Computed values

barium lutetium tungsten oxide (Ba<sub>2</sub>LuWO<sub>6</sub>) (P4/mmm, no. 123), uniaxial strain ∥ [100]: -2% / DFT-r2SCAN / c: 8.310 Å / mass density: 8.352 g/cm³ / mean nearest-neighbour distance: 2.180 Å / distance from barium to the closest atom in its first coordination shell: 2.867 Å / maximum first-shell bond length around barium: 3.026 Å / average Poisson strain: 0.445 %
Pt3TeS3Se2 (P3m1), -1% biaxial strain in the (0001) plane / r2SCAN+rVV10 / near-Fermi-level density of states (DOS, window half-width ≈ 0.2 eV): 0.124 states/eV per atom
Al$_{6}$Ga$_{2}$Ir (#189) / WC / volume per atom: 16.6 Å3/atom
VO2 (Pnma) / revTPSS / highest spin magnetic moment among all atomic sites: 1.052 Bohr magnetons